At the r2SCAN on HSE06 geometries level, Fe on Ga's site next to P on N's site in wurtzite GaN (P63mc) (charge +1, spin 2, about C3v symmetry, nucleus: Ga with 4 N at 1.92 to 1.98 Å, 2.91 Å from the atom with the most spin, mean of 3 alike) (remark: may be spin-contaminated; the isotropic part lacks core polarization; in a test radical the isotropic part was over 25% off the all-electron value) shows a ⁶⁹Ga isotropic hyperfine coupling of 6.62 MHz and a dipolar hyperfine coupling T(⁶⁹Ga) (A∥ = A_iso + 2T) of 0.86 MHz.